At the r2SCAN+rVV10 level, polar orthorhombic Hf0.5Zr0.5O2 (space group 29) with cation-site Mg at 3.12% and compensating O vacancies on 1.56% of the O sublattice (biaxially strained (-1%) (001) film, single Zr16Hf15MgO63 SQS, coherent polarization reversal, O-crossing path through Pbcm (cation planes traversed)) shows a mean travel of the anions relative to the cations of 0.695 Å and an effective charge of an anion over its travel of -1.98 e.
At the ωB97M-V/SMD//B3LYP-D4 with 12 explicit outer waters level, the aqueous binding of C3H2O4²⁻ to [Fe(H2O)6]²⁺ yielding [Fe(C3H2O4)(H2O)4] + 2 H2O (ligand, in any protonation state: malonate) (remark: this method missed its lab check; the method's mean absolute error on like measurements is 1.8 log units) shows a log10 of the binding constant at 25 °C of 5.0 and a standard Gibbs energy of reaction at 25 °C of -28.8 kJ/mol.
According to PBEsol ΔSCF on r2SCAN+rVV10 geometries, a surface Co atom (bonded to 7 Si, and to C of the adsorbate; 0.3 Å below the adsorbate-free surface's top heavy atom) beside intact adsorbed CO on bare CoSi2(111), ending in a Si-Co-Si trilayer (coverage 0.91 per nm²) (remark: its lab check passed, but had no case like this; its calibration, in a metal, may not carry over) has a core-level Co 2p3/2 binding energy (from the Fermi level, calibrated to one measured line) of 779.05 eV.
At the r2SCAN on r2SCAN+rVV10 geometries level, the reaction P-O + H2 → P-H + H-O of one molecule with one P-O bond in borophosphosilicate glass (Si28B6P4O75, B:P:Si = 3:2:14) (at a representative 1.57 Å P–O bond, attacked P coordinated by 4 O, leaving O by 1 P and 1 Si, P–O–Si angle 128°) (remark: not checked against measurements; the glass is a bond-switching model) shows an energy of the molecule beside the bond before it reacts (relative to the free gas and the empty glass) of -0.01 eV.
At the rev-vdW-DF2 level, CH3C(C)CH3(ads) → CH3C(C)CH2(ads) + H(ads) on Al-terminated γ-TiAl(110) shows a C-H distance in the transition state (breaking bond) of 1.75 Å, a magnitude of the transition state's imaginary frequency (rigid slab) of 815 cm-1, a net Bader charge on the adsorbate in the transition state of -2.27 e and a zero-point correction to the forward barrier of -0.16 eV.
At the r2SCAN+rVV10 level, WOCl4 adsorbed on the clean TiN(100) surface (non-dissociative adsorption, θ = 0.86 nm⁻²) shows a net Bader charge on the adsorbate of -1.29 e and a work function change on adsorption of 2.05 eV.
According to r2SCAN + Boltzmann transport with a constant relaxation time, BaIr2In9 (P6/mmm) (r2SCAN structure) (remark: this method missed its lab check on Hall coefficients for a constant mean free path) has an ordinary weak-field Hall coefficient at 295 K (negative if electron-like) (field along a) of 13.6 ×10⁻¹⁰ m³/C, an ordinary weak-field Hall coefficient at 295 K (negative if electron-like) (field along c) of 21.0 ×10⁻¹⁰ m³/C and an ordinary weak-field Hall coefficient at 295 K (negative if electron-like) (averaged over directions) of 16.1 ×10⁻¹⁰ m³/C.
At the transition-state theory on optB88-vdW//r2SCAN+rVV10 level, W(CO)6 adsorbed on a full inhibitor layer of aniline (bound by aniline + OH* → C6H6N* + H2O; 4.5 per nm²), less one molecule per cell, on amorphous Al2O3 with 7.2×10¹⁴ OH/cm² (in-plane cell area 1.11 nm²) (remark: not checked against measurements; one patch of a glass that a learned potential made; the slab has a lower form; with estimated vibrations) shows a Arrhenius activation energy of molecular desorption (250 °C) of 0.52 eV, a log10 of the rate constant of molecular desorption in s⁻¹ (150 °C) of 10.4, a log10 of the rate constant of molecular desorption in s⁻¹ (250 °C) of 11.6 and a log10 of the rate constant of molecular desorption in s⁻¹ (350 °C) of 12.4.
According to LAK on r2SCAN geometries, an In atom (neighbours O at 2.13, 2.16, 2.17, 2.17 and 2.64 Å; H at 1.80 Å; nearest metal In at 3.22 Å; 1.8 Å from the defect) at interstitial H (charge -1; as H on metal; nearest metals In at 1.8 Å, In at 1.8 Å, In at 3.2 Å, In at 3.3 Å and In at 3.5 Å) in amorphous In-Ga-Zn-O (In:Ga:Zn = 10:1:1) (remark: such values missed their lab check, which had only other elements; a learned potential made the glass; usually not the lowest form at this charge; includes a lasting rearrangement of the glass) has a quadrupole coupling C_Q of ¹¹⁵In of 232 MHz and a field-gradient asymmetry η of 0.32.
According to HSE06 on r2SCAN geometries, a Zn atom (bonded to 4 O; 3.16 Å from the defect) at an O vacancy (charge +2; the missing O was bonded to 2 In and 2 Zn; nearest metals In at 1.8 Å, Zn at 2.2 Å, Zn at 2.5 Å, In at 2.9 Å and Zn at 3.2 Å) in amorphous ternary oxide containing indium and zinc in a mole ratio of 1 to 5 (remark: such values missed their lab check; a learned potential made the glass) has a quadrupole coupling C_Q of ⁶⁷Zn of 17.0 MHz.
According to PBEsol on r2SCAN+rVV10 geometries, the Al(111)/wz-Al0.67Sc0.33N(0001)/Al(111) heterostructure under short-circuit conditions (8 cation planes thick, ordered alloy with zigzag chains of the rarer cation, fcc Al strained to fit the film, abrupt single-domain model, with 1/3 F added for each outermost cation at its top interface, polarized away from the top interface) (remark: not checked against measurements; an electrode reconstructed; an electrode reconstructed in the reference capacitor; includes any change in the interface's reconstruction) has an energy change from the stoichiometric interface (relative to F2 at 0 K, uncorrected) of -3.50 eV per F added.
At the r2SCAN+rVV10 level, the band of the bend of SiH bonded to two Ge and Si (2 modes per cell) at the reacting site after the step Si2H6(g) → Si2H5* + H* (at the two atoms of one dimer (bare Si and bare Si)) on clean Si0.25Ge0.75(001)-2×1 (2.5 nm² cell) (remark: not checked against measurements; this method's intensities are noisy on Si and Ge, and weak ones by twofold or more; the product may have lower forms) shows an infrared intensity (per cell, field normal to the surface) of 0.3 km/mol.
At the r2SCAN+rVV10 level, the reaction 2 As (top layer) → As2(g) + a dimer vacancy (desorption of a group V dimer) at the two atoms of one dimer (bare As and bare As) on clean Si(001)-(2×1) with a top layer of As (in-plane supercell area 2.36 nm²) (remark: not checked against measurements; for the first to leave a perfect terrace; its electronic state is in doubt; no saddle was found) shows an activation barrier of 6.53 eV.
At the self-consistent HSE06 on r2SCAN+rVV10 geometries level, a wurtzite-phase AlN (0001) layer between two grounded C-terminated TiC (111) contacts (t_FE = 8 cation layers, TiC (rock salt) strained to the FE, abrupt interfaces, single domain) (remark: the same calculation in HSE06 missed its lab check; a hybrid is unreliable in the metal) shows an electron barrier (interface that the polarization points away from) of 1.63 eV, an electron barrier (interface that the polarization points toward) of 4.56 eV, a hole barrier (interface that the polarization points away from) of 4.10 eV and a hole barrier (interface that the polarization points toward) of 1.18 eV.
At the LAK on r2SCAN geometries level, a Ga atom (bonded to 4 O; 3.79 Å from the defect) at an O vacancy (charge 0; the missing O was bonded to 2 Ga and 1 Zn; nearest metals Zn at 1.6 Å, Ga at 1.8 Å, Ga at 1.8 Å, Zn at 3.2 Å and In at 3.4 Å) in amorphous InGaZnO4 cooled from the melt at 270 K/ps (remark: such values missed their lab check; a learned potential made the glass) shows a quadrupole coupling C_Q of ⁷¹Ga of 7.8 MHz.
According to BEEF-vdW on rev-vdW-DF2 geometries, an ordered monolayer of the thiol C18H38S (R-SH → RS* + ½ H2, R = octadecyl) on clean Au(111) (3.92 molecules/nm², 2 per cell) (remark: not checked against measurements; without the herringbone reconstruction) has a work function of the uncoated surface of 5.39 eV.
According to transition-state theory on r2SCAN-D4//PBE0-D3(BJ), the gas-phase reaction TeEt2 → TeHEt + C2H4 (remark: not checked against measurements; the program warned about an electronic state) has a log10 of the high-pressure rate constant in s⁻¹ (200 °C) of -10.1, a log10 of the high-pressure rate constant in s⁻¹ (300 °C) of -5.9 and a log10 of the high-pressure rate constant in s⁻¹ (400 °C) of -2.9.
According to r2SCAN+rVV10//rev-vdW-DF2, the reaction Ir(cyclo[C(CHCH3)CHCHCHCH])* → Ir* + cyclo[C(CHCH3)CHCHCHCH]* on Ir(111) precovered with 5.8 O per nm² (slab cell with a surface area of 1.03 nm²) (remark: the same calculation in rev-vdW-DF2 missed its lab check on clean surfaces' barriers; the path may rise further; only an estimate, as no saddle converged) has an activation barrier from the adsorbed reactant of 1.50 eV and a reverse activation barrier from the separately adsorbed products of 1.82 eV.
According to B3LYP-D4/C-PCM, the third intermediate in the aqueous cleavage of the Si-N bond of SiF3-N(SiH3)2 (a cluster model of silicon nitride) by HF with H3PO4 (3 further explicit waters, etchant at 1 mol/L, its parts already together, associative path; at this point: adduct) has a Si-N distance (bond to the leaving group) of 1.980 Å, a Si-O distance (new bond) of 1.834 Å and an angle between the new bond and the bond to the leaving group of 87 degrees.
According to r²SCAN, an O atom (neighbours Ga at 1.95 Å (which has 4 O), Ga at 1.98 Å (4 O), Zn at 2.00 Å (4 O), In at 2.06 Å (4 O); 2.88 Å from the defect) at an O vacancy holding one H (charge +1; as H on metal; the missing O was bonded to 2 In, 1 Ga and 1 Zn; nearest metals Ga at 1.9 Å, Zn at 2.5 Å, In at 2.7 Å, In at 3.1 Å and In at 3.6 Å) in amorphous In-Ga-Zn oxide (In:Ga:Zn = 3:2:1) (remark: not checked against measurements; a learned potential made the glass; without the cell's charged background, about 0.2 eV higher per unit of positive charge; with the core hole its sign may differ) has an initial-state O 1s binding-energy shift (relative to its element's mean in the defect-free film) of 1.51 eV and an initial-state O 1s binding-energy shift (relative to the same atom without the defect) of 0.39 eV.
According to binary-encounter-Bethe (BEB) theory on Hartree-Fock orbitals with an ωB97M-V threshold, gaseous SiMe3(NHtBu) (name: (tert-butylamino)trimethylsilane) (remark: not checked against measurements) has a peak total electron-impact ionization cross section of 24.6 Å² and an electron energy at the peak of the ionization cross section of 74 eV.
At the PBEsol ΔSCF on HSE06 geometries level, an O atom (bonded to 3 In at 2.08 to 2.29 Å; 2.6 Å from the defect's centre; 4.2 Å into the amorphous InGaZnO4 from the interface) at an O vacancy (charge 0; 5.2 Å into the amorphous InGaZnO4 from the interface) in a stack of amorphous HfO2 on amorphous InGaZnO4 (remark: atoms' shifts narrowly missed their lab check; one small model of the interface) shows a core-level O 1s binding-energy shift (relative to the same atom without the defect) of -0.11 eV, an initial-state part of the O 1s shift (relative to the same atom without the defect) of 0.07 eV and a final-state (screening) part of the O 1s shift (relative to the same atom without the defect) of -0.18 eV.
According to r2SCAN-D4//ωB97X-D3(BJ), the gas-phase dissociative electron attachment e⁻ + SiMe3(iPr) → SiMe3⁻ + iPr (remark: not checked against measurements) has a thermochemical threshold energy at 0 K of 2.54 eV.
At the optB88-vdW//rev-vdW-DF2 level, cyclo[C(CH2CH3)(SiH3)CHCHCHCH]* to cyclo[C(CH2CH3)(SiH2)CHCHCHCH]* + H* over Ru/Si-terminated CsCl-type RuSi(110) (remark: the same calculation in rev-vdW-DF2 missed its lab check; it probably has a faster way to split) shows an activation barrier from the adsorbed reactant of 0.28 eV and an energy of the transition state relative to the gas-phase reactant of -1.89 eV.